First-principles data

Q: What does DFT-r2SCAN give for La4Nb6O19 (space group I23)?
A: The formation energy from the elements is -3.18 eV atom⁻¹.

Task: estimate the r2SCAN+rVV10 result for Hg3AsSe4Br (space group P6_3mc).
Answer: net magnetic moment μ 0.00 μ_B/atom

Q: What does DFT-r2SCAN give for Mn3Cu4Te (space group Amm2)?
A: The formation energy from the elements is 0.04 eV atom⁻¹.

Task: estimate the PBEsol+DMFT at 600 K with a fixed double counting, paramagnetic result for FeCo2Rh3 (space group Cmmm) (double counting: fixed, bands: pbesol, kelvin: 600).
Answer: DMFT-calculated electronic gap of the paramagnet 0.0 eV, maximum persistent local magnetic moment along one axis in the paramagnetic state (DMFT) 2.78 μB and largest equal-time local moment along one axis in DMFT 2.97 μB

Q: What does DFT-r2SCAN give for Cu12ZrV4Se16 (space group I-43m)?
A: The formation energy from the elements is -0.52 eV atom⁻¹.

Task: estimate the DFT-r2SCAN result for W2MoN6 (space group P-62m).
Answer: net magnetic moment μ 0.00 μ_B/atom

Q: What does r2SCAN+rVV10 give for Si3S4 (space group P6222)?
A: The net magnetic moment μ is 0.00 μ_B/atom.

Q: What does DFT-r2SCAN give for InTiN2 (space group P3)?
A: The ρ_calc is 6.09 g cm⁻³, the formation energy with respect to competing phases is 116 meV per atom, the cohesive energy (E_coh) is 5.09 eV atom⁻¹ and the Fermi-level density of states is 0.24 per eV per atom.

Task: estimate the r2SCAN+rVV10 result for Rb2CrSe2 (space group Immm) (remark: with a gain too small to trust).
Answer: spin-spiral twist rate q 133 ° per nm, real-space periodicity of the spiral magnetic order 27 Å and deviation from collinearity of the nearest mutually rotated spins in the spin spiral 52 deg

Q: What does DFT-r2SCAN give for the (001) surface of NbV3Cr4Al4 (space group P4mm)?
A: The surface energy per unit area is 2.05 J/m².

Task: estimate the DFT-r2SCAN result for Cu5O4F (space group Cmmm).
Answer: ρ_calc 5.65 g cm⁻³, formation energy with respect to competing phases 85 meV per atom, cohesive energy (E_coh) 3.98 eV atom⁻¹ and Fermi-level density of states 0.10 per eV per atom

Task: estimate the r2SCAN+rVV10 result for MgSnBi2 (space group P2/m).
Answer: average volume per atom 35.5 Å³/atom